First-principles data

LAK on r2SCAN geometries predicts that an In atom (neighbours O at 2.07, 2.09, 2.11, 2.17 and 2.17 Å; nearest metal Zn at 3.08 Å; 2.55 Å from the defect) at interstitial H (charge 0; as H on metal; nearest metals Zn at 1.7 Å, Zn at 2.0 Å, Zn at 2.5 Å, In at 2.6 Å and Zn at 3.0 Å) in a-In–Ga–Zn–O with cation ratio In:Ga:Zn = 5:1:6 (remark: a learned potential made the glass; the structure isn't a minimum in HSE06; this form is never the stable one in HSE06) has a s-orbital spin population in the atom's PAW sphere of -0.002 electrons, a p-orbital spin population in the atom's PAW sphere of -0.003 electrons and a net spin of d character in the atom's projector augmented-wave sphere of 0.001 electrons.